First-principles data

We ran MACE-MPA-0 (machine-learned potential) on the (100) surface of NbRuAu intermetallic in Cmcm, orthorhombic (4.6 Å film) and found that its surface formation energy is 1.8 J m⁻².
We ran PET-OMat-S (machine-learned potential) on the (110) surface of Cs2TcBr6 in Fm-3m (7.4 Å film) and found that its surface formation energy is 0.1 J m⁻².